Calculated properties

Compound	Space group	System	Functional	Result
orthorhombic BaLaGa3O7	Cmm2, no. 35	chlorine interstitial	the study of a defect (r2SCAN, against HSE06's band edges)	defect's formation energy in mid-gap, under the growth that favours it 1.69 eV; mid-gap cost of interstitial Cl from its element 0.08 eV
tetragonal BeZnSi2P4	I-4, no. 82	hydrogen interstitial	the study of a defect (r2SCAN, against HSE06's band edges)	defect's formation energy in mid-gap, under the growth that favours it 1.76 eV
orthorhombic InGa2N3	Cmc2_1, no. 36	germanium dopant on a gallium site	the study of a defect (r2SCAN, against HSE06's band edges)	defect's formation energy in mid-gap, under the growth that favours it -1.08 eV
rhombohedral Pb2SbI	R-3m, no. 166	platinum interstitial	the study of a defect (r2SCAN+rVV10, against HSE06's band edges)	defect's formation energy in mid-gap, under the growth that favours it 1.62 eV; interstitial's formation energy in mid-gap, from its element 0.47 eV
BiSb3Te6	R-3m	interstitial Cl	the study of a defect (r2SCAN+rVV10, against HSE06's band edges)	defect's formation energy in mid-gap, under the growth that favours it 1.71 eV; interstitial's formation energy in mid-gap, from its element 0.27 eV
orthorhombic zirconium(IV) nitride	Pnma, no. 62	lanthanum dopant on a zirconium site	the study of a defect (r2SCAN, against HSE06's band edges)	defect's formation energy in mid-gap, under the growth that favours it 2.13 eV
GeSiS4	I-4	Co on Ge's site	the study of a defect (r2SCAN, against HSE06's band edges)	defect's formation energy in mid-gap, under the growth that favours it 1.43 eV
cubic Ga8SbAs7	F-43m, no. 216	hydrogen interstitial	the study of a defect (r2SCAN, against HSE06's band edges)	defect's formation energy in mid-gap, under the growth that favours it 2.00 eV
δ′-strontium metasilicate	P2_1/c, no. 14	iron dopant on a silicon site	the study of a defect (r2SCAN, against HSE06's band edges)	defect's formation energy in mid-gap, under the growth that favours it 0.35 eV
cubic bismuth orthosilicate	I-43d, no. 220	bromine interstitial	the study of a defect (r2SCAN, against HSE06's band edges)	defect's formation energy in mid-gap, under the growth that favours it 2.44 eV; interstitial's formation energy in mid-gap, from its element 1.36 eV
Ba6Ge2O	P21/c	interstitial Ag	the study of a defect (r2SCAN, against HSE06's band edges)	defect's formation energy in mid-gap, under the growth that favours it 1.04 eV; interstitial's formation energy in mid-gap, from its element 0.51 eV
tetragonal B2CS	I-42d, no. 122	beryllium dopant on a boron site	the study of a defect (r2SCAN+rVV10, against HSE06's band edges)	defect's formation energy in mid-gap, under the growth that favours it 1.95 eV